Simulation summary

We ran PET-OMat-S (machine-learned potential) on neutral Y_{i} in Y8GeP3Te4 (R-3m) (32-atom cell, μi = μi(pure element)) and found that its E_form is 4.0 eV.
When neutral Va_{O} (next to 1 Ti) in TiBaO3 (Pm) (30-atom cell, μi = μi(pure element)) is calculated with r2SCAN (remark: doubtful: the cell, or its vacuum, may be too small for this result), the E_form is 5.7 eV.
We ran PBEsol on a neutral Al-on-Ga antisite in GaAlBAs3 (Imm2) (54-atom cell, from the pure elements) and found that its E_form is -0.2 eV.
When neutral Va_{S} (site 1 of 2) in Cd3S2Te (P3m1) (24-atom cell, μi = μi(pure element)) is calculated with r2SCAN, the E_form is 3.0 eV.
When a neutral P vacancy in Fr2AsP2 (Fmmm) (30-atom cell, from the pure elements) is calculated with HSE06 (remark: doubtful: it includes the strain energy of another functional's geometry), the E_form is 1.7 eV.
We ran PET-OMAD-S (machine-learned potential) on neutral Ar_{i} in SnZr3Te8 (P6_3mc) (24-atom cell, μi = μi(pure element)) and found that its E_form is 1.9 eV.
When neutral Va_{Al} (next to 8 Al and 4 Cu) in Al6CuTa (P4/mmm) (32-atom cell, μi = μi(pure element)) is calculated with MACE-MPA-0 (machine-learned potential), the E_form is -0.1 eV.
We ran PBEsol on a neutral Sb-on-In antisite (next to 4 Sb) in In3Al4As4Sb3 (P1) (42-atom cell, from the pure elements) and found that its E_form is 1.3 eV.
When neutral Mg_{Rh} (14-fold site) in Rh4Zr3Mg (R-3m) (32-atom cell, μi = μi(pure element)) is calculated with r2SCAN, the E_form is 1.7 eV.
We ran LDA on neutral S_{P} in Cu3PS4 (P-43m) (32-atom cell, μi = μi(pure element)) (remark: doubtful: it includes the strain energy of another functional's geometry) and found that its E_form is 1.6 eV.
When neutral B_{i} in Y8GeAs4S3 (R-3m) (32-atom cell, μi = μi(pure element)) is calculated with LDA (remark: doubtful: it includes the strain energy of another functional's geometry), the E_form is 2.2 eV.
When neutral Al_{Rh} (site 1 of 2) in Al4CuRh3 (Pmmm) (32-atom cell, μi = μi(pure element)) is calculated with r²SCAN+D3(BJ)-ATM, the E_form is 2.5 eV.
When neutral Cu_{i} in Al3GaPAs3 (P3m1) (32-atom cell, μi = μi(pure element)) is calculated with PBEsol+D3 (remark: doubtful: it includes the strain energy of another functional's geometry), the E_form is 1.6 eV.
When a neutral Ru vacancy (site 2 of 2) in Nb5Ru3 (P4/mmm) (32-atom cell, Ru-rich) is calculated with HSE06 (remark: doubtful: it includes the strain energy of another functional's geometry), the E_form is 1.8 eV.
We ran r2SCAN on neutral Mn_{Cr} in AlMn2Cr (P4/mmm) (32-atom cell, μi = μi(pure element)) (remark: doubtful) and found that its E_form is 0.2 eV.
When a neutral V vacancy in Nb4VSi3 (C2/c) (32-atom cell, from the pure elements) is calculated with r2SCAN, the E_form is 3.1 eV.
When neutral Va_{La} (site 3 of 3) in Au4La3Sr (P4/mmm) (32-atom cell, μi = μi(pure element)) is calculated with PET-OMat-S (machine-learned potential), the E_form is 1.6 eV.
When a neutral O vacancy (3-fold site) in ScHf2NbO8 (I-4) (24-atom cell, from the pure elements) is calculated with PBEsol (remark: doubtful), the E_form is 5.7 eV.
We ran HSE06 on neutral Va_{Pt} (site 2 of 4) in Pt9TaY2 (P4/mmm) (24-atom cell, μi = μi(pure element)) (remark: doubtful: it includes the strain energy of another functional's geometry) and found that its E_form is 1.7 eV.
When neutral Va_{Mn} in MnB2GeO6 (R-3) (40-atom cell, μi = μi(pure element)) is calculated with LDA (remark: doubtful: it includes the strain energy of another functional's geometry), the E_form is 3.2 eV.
We ran BEEF-vdW on neutral Va_{Se} in Pb4SeTe3 (C2/m) (48-atom cell, μi = μi(pure element)) (remark: doubtful: it includes the strain energy of another functional's geometry) and found that its E_form is 2.3 eV.
When neutral Va_{As} (site 1 of 6) in GaIn6PAs6 (Imm2) (28-atom cell, μi = μi(pure element)) is calculated with PBEsol, the E_form is 2.2 eV.
When a neutral P interstitial in Ta2Nb6AsP7 (Amm2) (32-atom cell, from the pure elements) is calculated with AM05 (remark: doubtful: it includes the strain energy of another functional's geometry), the E_form is 2.1 eV.
We ran GAM on neutral Va_{N} (4-fold site) in Hf4N5 (I4/m) (N-rich environment, 36 atoms per supercell) (remark: doubtful: it includes the strain energy of another functional's geometry) and found that its E_form is 2.7 eV.
When neutral Va_{O} (site 2 of 3) in FeScLa2O6 (P-1) (30-atom cell, μi = μi(pure element)) is calculated with r2SCAN (remark: not the ground state), the E_form is 5.2 eV.
We ran r2SCAN on neutral In_{i} in AlIn3P2As2 (C2) (32-atom cell, μi = μi(pure element)) (remark: doubtful) and found that its E_form is 4.0 eV.
When a neutral Co vacancy (site 2 of 2) in TaCo6Al (P-6m2) (24-atom cell, from the pure elements) is calculated with r2SCAN, the E_form is 1.1 eV.
When a neutral Cr vacancy (8-fold site) in Cr3Al4 (I4/mmm) (35-atom cell, Cr-rich) is calculated with rVV10 (remark: doubtful: it includes the strain energy of another functional's geometry), the E_form is 1.0 eV.
When neutral Se_{i} in ReMo3S6Se2 (Pmm2) (24-atom cell, μi = μi(pure element)) is calculated with rev-vdW-DF2 (remark: doubtful: the cells may differ in a second way, such as a distortion that only some of them made, so their differences needn't come from the stated change), the E_form is 2.6 eV.
When a neutral Ga vacancy (site 1 of 4) in Ga4BAs5 (R3m) (40-atom cell, from the pure elements) is calculated with HSE06 (remark: doubtful: it includes the strain energy of another functional's geometry), the E_form is 3.5 eV.
When neutral Va_{Pb} in PbPdF6 (R-3m) (32-atom cell, μi = μi(pure element)) is calculated with r2SCAN, the E_form is 8.6 eV.
When a neutral Pd vacancy (next to 4 As and 8 Pd) in Pd2As (Cc) (36-atom cell, As-rich) is calculated with SOGGA (remark: doubtful: it includes the strain energy of another functional's geometry), the E_form is 0.8 eV.